First-principles data

Calculations on BaZrAs2O8 [P-3m1] with PBEsol0 yield a cell volume per atom of 15.9 A^3/atom.
With LDA, we obtain for Mg2Ta2IBr7 [Cm] (remark: doubtful: it includes the strain energy of another functional's geometry) a ΔE_f of -1.16 eV atom⁻¹.
With PBEsol, we obtain for zinc(II) sulfide [P3m1] (shear strain of +3.6% between the [0001] and [1-100] directions) a softest optical mode frequency at q = 0 (negative if unstable) of 32.78 1/cm, a direction-averaged optical dielectric constant of 6.070 and a directionally averaged long-wavelength refractive index of 2.464. In the lab, unstrained ZnS (phase not stated) shows an electronic permittivity of 5.2 and a refractive index of 2.3 (visible spectrum).
Calculations on PdSnSe3 [C2/m] with optB88-vdW yield a m_h* (harmonic average over directions) of 1.258 m₀.
Calculations on Zn5SSe3Te [Imm2] with PET-OMat-S (machine-learned potential) yield a softest optical mode frequency at q = 0 (negative if unstable) of 45.32 1/cm, an isotropic average of the lattice thermal conductivity tensor at 300 K of 8.037 W m⁻¹ K⁻¹ and a directionally averaged lattice thermal conductivity at 300 K without isotope scattering of 8.277 W m⁻¹ K⁻¹.
With PBEsol+DMFT, we obtain for La2Ni2Sn [Immm] (using the La2Pd2Sn cell parameters) a largest screened d-shell local moment in the paramagnetic phase of 0.109 Bohr magnetons, a largest unscreened (instantaneous) d-shell local moment of 1.007 Bohr magnetons and a mass enhancement factor of 1.282.
Calculations on Sc2Rh3Ge [R-3m] with MACE-MPA-0 (machine-learned potential) yield a cell volume per atom of 16.6 A^3/atom.
With BLYP, we obtain for Nb2PtAl3 [P3m1] a calculated energy band gap of 0.00 eV.
With HSEsol, we obtain for Mg3Au2Cu [Cmmm] (remark: without LO-TO splitting) a highest optical phonon frequency at Γ of 283 1/cm.
Calculations on WRu2Ag [Ama2] (on the lattice of WRu2Ir) with r2SCAN+SOC yield a density of states N(E) averaged over approximately E_F ± 0.2 eV of 0.736 states/eV per atom.
Calculations on BaAg3Si [I4mm] with PBEsol yield a stiffness matrix element C33 of 93.35 GPa, a stiffness matrix element C44 of 19.74 GPa, a ν_H of 0.360, a longitudinal wave velocity of the polycrystalline aggregate of 3.635 km/s, an isotropic aggregate V_S of 1.699 km/s and a θ_D^el of 202.4 K.
With r2SCAN+SOC, we obtain for Cs3RbCu2P2 [Pm] a ΔE_f of -0.40 eV atom⁻¹.
With MS-PBEl, we obtain for ZrAlB4 [Pmmm] (superlattice, 1/1 stacking) a cell volume per atom of 9.5 A^3/atom.
Calculations on CuGaC4N4 [P-43m] (under uniaxial strain of +1.5% in the [111] direction) with r²SCAN yield a strain energy per atom of 0.226 meV/atom and a longitudinal stress in uniaxial tension (+) or compression (−) of 0.250 GPa.
Calculations on GePb2Si2C4Sn [P1] with r²SCAN yield a cell volume per atom of 16.2 A^3/atom.
With HSE06, we obtain for CdHgZn2Se4 [I-4] a softest optical mode frequency at q = 0 (negative if unstable) of 42.05 1/cm.
With optB86b-vdW, we obtain for laitakarite (Bi4Se2S) (external pressure of 4.5 GPa) a density of states N(E) averaged over approximately E_F ± 0.2 eV of 0.107 states/eV per atom.
Calculations on RbCaH2F [P4/mmm] with PET-MAD-S 1.6+D3(BJ) (machine-learned potential) yield a stiffness matrix element C44 of 21.66 GPa, a ν_H of 0.182, a longitudinal wave velocity of the polycrystalline aggregate of 4.969 km/s, an isotropic aggregate V_S of 3.097 km/s and a θ_D^el of 389.9 K.
Calculations on Cs4BeSb2 [R-3m] with r²SCAN yield a ΔE_f of -0.53 eV atom⁻¹.
With r²SCAN, we obtain for YTiPtPd [F-43m] a cell volume per atom of 18.5 A^3/atom.
With r²SCAN, we obtain for GaAl3AsSb3 [P3m1] (under uniaxial strain of +1.2% in the [0001] direction) a softest optical mode frequency at q = 0 (negative if unstable) of 45.10 1/cm.
With HISS, we obtain for ScFeGa5 [P4/mmm] a density of states N(E) averaged over approximately E_F ± 0.2 eV of 0.296 states/eV per atom.
Calculations on Zn2Hg2Se3Te [P3m1] with r²SCAN yield a mass density of 6.765 g cm⁻³, a mean distance to the closest neighbouring atom of 2.549 Å, a lattice constant a of 4.253 Å, a c-axis lattice parameter of 14.04 Å and an average nearest-neighbor distance at the 4-coordinate Zn site of 2.557 Å.
With HISS, we obtain for Ag3VTe4 [P-43m] (-1% isotropic strain within the (110) plane) a calculated minimum direct energy gap of 1.536 eV, a strain energy per atom of 0.622 meV/atom and an average of the two in-plane principal stresses (tension taken as positive) of -0.285 GPa.
With HSE06+D3(BJ), we obtain for Cu2ZrCl6 [R3] a calculated energy band gap of 3.16 eV.
Calculations on TaIrCoAl [R3m] (-3% isotropic strain within the (110) plane) with PBEsol yield a cell volume per atom of 13.6 A^3/atom.
Calculations on Zr4PdAu [I422] with LDA yield a cell volume per atom of 19.6 A^3/atom.
With r²SCAN, we obtain for MgAuZn2 [P4/mmm] a density of states N(E) averaged over approximately E_F ± 0.2 eV of 0.273 states/eV per atom, an average Fermi velocity of 12.44 10⁵ m/s, a Drude plasma energy ħω_p averaged over directions of 9.082 eV, a Drude ħω_p (ab-plane component) of 9.209 eV, an intraband plasma frequency ω_p (E ∥ c) of 8.823 eV and a directionally averaged resistivity–mean free path product of 8.177 10⁻¹⁶ Ω m².
With HSE06, we obtain for PdTe5 [P2/m] a calculated energy band gap of 0.00 eV.
With LDA, we obtain for CsRbK2OI2 [I4mm] an electron effective mass of 0.31 m₀.
With PET-OMat-S (machine-learned potential), we obtain for SrPdAl3 [I4mm] (+1.12% shear strain between [001] and [110]) a softest optical mode frequency at q = 0 (negative if unstable) of 101.7 1/cm.
With HSE06, we obtain for GaAlSb2 [I-42d] (remark: doubtful: it includes the strain energy of another functional's geometry) a ΔE_f of -0.26 eV atom⁻¹.